DFT results

* Mg3Pt12Ag (P4/mmm), neutral Mg-on-Pt antisite (site 3 of 5), 32-atom cell: HSE06 hybrid DFT density of states within about 0.4 eV of the Fermi energy 0.583 states/eV per atom
* Bi4AuPd (P2_1/c), (010) surface plane, 10.2 Å thick layer: r2SCAN meta-GGA work function 4.1 eV
* Ni6Pd (I4/mmm), Au_Ni (site 2 of 3), substituted fraction x = 1/30: r2SCAN meta-GGA substitutional energy 0.5 eV
* Ca5ZnO6 (C2/m), (010) surface, 5.0 Å film: HSE06 hybrid DFT electron affinity (EA) 1.5 eV
* GaZn3Pt4Sr2 (C222), Co_Pt (site 1 of 3), substituted fraction x = 1/12: HSE06 hybrid DFT substitutional energy 2.8 eV
* As8Se3 (R-3m): mBEEF density of states within about 0.4 eV of the Fermi energy 0.100 states/eV per atom
* Pt3Al (I4/mcm), Mn substituting for Al, 1 in 8: N12 (remark: doubtful: it includes the strain energy of another functional's geometry) substitutional energy 2.4 eV
* Ti4MnIr (P4/mmm): r2SCAN meta-GGA unit-cell edge length a 3.054 Å, c lattice constant 9.630 Å